First-principles data

Crystal	Symmetry	System	Theory	Cell volume per atom [A^3/atom]
In5Al3P7As	Cm	-3% biaxial strain in the (001) plane	GFN1-xTB (tight binding)	23.8